Calculations on a two-dimensional structure of SSeZr in P3m1 (1-layer) with PBE+D3(BJ) yield a valence band maximum below the vacuum level of 5.76 eV.
With DFT (PBEsol), we obtain for a neutral platinum-on-aluminum antisite defect (PtAl) (6-fold site) in Al$_{3}$Pt$_{2}$ in P$\bar{3}$m1 (45-atom supercell at -0.8% (0001) epitaxial strain) an avg. 1NN radial relaxation around the defect (+ outward, − inward) of 0.097 Å and a maximum displacement of a host atom from its unrelaxed position of 0.099 Å.
Calculations on a neutral mercury-on-sulfur antisite defect (HgS) in Hg$_{3}$STe$_{2}$ in P3m1 (24-atom simulation cell) with DFT (r2SCAN) yield an avg. 1NN radial relaxation around the defect (+ outward, − inward) of 0.253 Å and a maximum displacement of a host atom from its unrelaxed position of 0.600 Å.
With DFT (PBEsol), we obtain for N$_{2}$Zr$_{3}$ in R$\bar{3}$c a DOS within ~0.2 eV of E$_{F}$ of 0.408 states/eV per atom.
Calculations on a two-dimensional structure of Hf$_{2}$S$_{6}$Sn in C2/m (2 layers thick) with r²SCAN+D3(BJ) yield a CBM depth below vacuum of 5.52 eV.
With HSE06@PBE, we obtain for GaAlSb2 in R3m a calculated band gap of 1.02 eV.
Calculations on the (11$\bar{2}$0) surface plane of F$_{4}$PbSr in R$\bar{3}$m (4.1 Å thick film) with DFT (PBEsol) yield a CBM depth below vacuum of 1.44 eV.
With revPBE+D3, we obtain for CdMgS$_{2}$ in P3m1 a calculated minimum vertical band gap of 2.001 eV.
Calculations on Cd$_{6}$S$_{2}$SeTe$_{3}$ in P31m with DFT (PBEsol) yield a K$_{0}$ of 47 GPa.
With DFT (r2SCAN), we obtain for the (010) surface plane of BInN$_{4}$Sc$_{2}$ in Cm (8.6 Å thick film) (remark: doubtful: the cells may differ in a second way, such as a distortion that only some of them made, so their differences needn't come from the stated change) a valence band maximum below the vacuum level of 4.12 eV.
With DFT-LDA, we obtain for the (100) surface of LiGaS2 in Pmn21 (17.1 Å film) a valence band maximum below the vacuum level of 6.04 eV.
Calculations on CGe$_{3}$Pb$_{3}$Sn in Amm2 with MACE-MPA-0 (machine-learned potential) yield a K$_{0}$ of 50 GPa.
Calculations on a neutral O vacancy (site 1 of 3) in ScInAl2O6 in P-3m1 (30-atom cell, from the pure elements) with DFT (PBEsol) yield an energy of formation of 6.65 eV.
Calculations on CdIn in Cmmm with DFT (PBE) yield a density of states at the Fermi level of 0.431 states/eV per atom.
Calculations on the (010) surface plane of GeSi in Imm2 (hydrogen-terminated film, 12.9 Å thick) with SCAN yield a valence band maximum below the vacuum level of 4.57 eV.
Calculations on the (010) surface of Pb4SnSe5 in R-3m (4.3 Å film) with hybrid DFT (HSE06) yield a calculated minimum vertical band gap of 1.954 eV.
Calculations on a two-dimensional structure of Al$_{3}$Ga$_{5}$S$_{4}$Se$_{2}$Te$_{2}$ with PBE0+D3(BJ)-ATM yield a calculated band gap of 3.21 eV.
Calculations on Mo$_{2}$N$_{4}$TaW in P3m1 with DFT (PBEsol) yield a unit cell dimension a of 2.849 Å and a c lattice constant of 11.47 Å.
With DFT (PBE), we obtain for a neutral vacant arsenic site (VAs) in zinc-blende indium(III) arsenide (32-atom simulation cell) an avg. 1NN radial relaxation around the defect (+ outward, − inward) of -0.239 Å and a maximum displacement of a host atom from its unrelaxed position of 0.239 Å.
Calculations on a neutral vacant selenium site (VSe) (site 2 of 3) in Mg$_{4}$Se$_{3}$Te in R3m (-3% biaxial strain in the (0001) plane of the ordered structure, 32-atom supercell) with DFT (PBE) yield an avg. 1NN radial relaxation around the defect (+ outward, − inward) of -0.229 Å and a maximum displacement of a host atom from its unrelaxed position of 0.331 Å.
Calculations on CdMg$_{2}$O$_{2}$STeZn in Pm with DFT (PBEsol) yield a Debye temperature from elastic wave velocities of 199.6 K.
Calculations on the (0001) surface plane of corundum-type titanium sesquioxide (4.7 Å thick film) with DFT (r2SCAN) (remark: doubtful: it includes the strain energy of another functional's geometry) yield a γ$_{surf}$ of 1.31 J/m².
Calculations on a sheet of BiSbSeS2 with DFT-LDA (remark: doubtful) yield a CBM depth below vacuum of 5.63 eV.
With DFT (PBE), we obtain for a (111)-cut slab of lutetium dihydride (roughly 14 Å in thickness, outermost H sites occupied by Br) a DOS within ~0.2 eV of E$_{F}$ of 0.149 states/eV per atom.